Simulation summary

tetragonal Y2AlH2 [I4/mmm] was studied in DFT (r2SCAN), where its magnetic moment equals 0.00 μB per atom.
Sr3AuZr4(AsO4)8 [P1] was studied in DFT (PBEsol) (remark: the magnetic order is undecided), where its magnetic moment equals 0.02 μB per atom.
Ga4Sb3As [I-42m] was studied in DFT (r2SCAN), where its magnetic moment equals 0.00 μB per atom.
monoclinic CuIn5Te8 [C2] was studied in hybrid DFT (HSE06), where its magnetic moment equals 0.00 μB per atom.
Within DFT (r2SCAN), rhombohedral Mn4Co11Ge5 [R-3m] is found to have a magnetic moment of 1.30 μB per atom.
orthorhombic Na5YO4 [Immm] was studied in r2SCAN+rVV10, where its magnetic moment equals 0.00 μB per atom.
Within DFT (r2SCAN), CuGa3As2Se2 [P-4m2] is found to have a magnetic moment of 0.00 μB per atom.
BaNi2(AsO4)2 [R-3] was studied in DFT (r2SCAN), where its magnetic moment equals 0.00 μB per atom.
Within DFT (r2SCAN), tetragonal TaPd6Zn [P4/mmm] is found to have a magnetic moment of 0.00 μB per atom.
Within DFT (r2SCAN), cubic LiTb16P15 [Im-3m] (remark: 4f moments left out) is found to have a magnetic moment of 0.00 μB per atom.
Within r2SCAN+U, orthorhombic La3FeO6 [Cmc21] is found to have a magnetic moment of 0.50 μB per atom.
Within DFT (r2SCAN), orthorhombic Ba3Co2O7 [Ccce] (remark: the magnetic order is undecided) is found to have a magnetic moment of 0.50 μB per atom.
Within r2SCAN+rVV10, monoclinic Y(SeO3)F [P21/c] is found to have a magnetic moment of 0.00 μB per atom.
Within DFT (r2SCAN), orthorhombic SrPrCuSe3 [Pnma] (remark: 4f moments left out) is found to have a magnetic moment of 0.00 μB per atom.
hexagonal Gd5Bi3 [P63/mcm] was studied in r2SCAN+rVV10, where its magnetic moment equals 0.00 μB per atom.
Within HSE06+D3, rhombohedral CuGeAsS [R3m] is found to have a magnetic moment of 0.00 μB per atom.
tetragonal LaAgTiO4 [P4/nmm] was studied in DFT (r2SCAN), where its magnetic moment equals 0.00 μB per atom.
Within DFT (r2SCAN), cubic Y3ScO6 [Ia-3] is found to have a magnetic moment of 0.00 μB per atom.
orthorhombic GdMoC2 [Pnma] was studied in DFT (r2SCAN) (remark: the magnetic order is undecided), where its magnetic moment equals 0.00 μB per atom.
Within DFT (r2SCAN), triclinic Sm3AuO6 [P-1] (remark: 4f moments left out) is found to have a magnetic moment of 0.00 μB per atom.
Within r2SCAN+rVV10, monoclinic Rb3BP2 [C2/c] is found to have a magnetic moment of 0.00 μB per atom.
Within DFT (r2SCAN), rhombohedral Fe6CoGe [R3m] is found to have a magnetic moment of 2.15 μB per atom.
Within DFT (r2SCAN), Pt15B16As [Cm] is found to have a magnetic moment of 0.00 μB per atom.
CdZn4Te4Se [Imm2] was studied in hybrid DFT (HSE06), where its magnetic moment equals 0.00 μB per atom.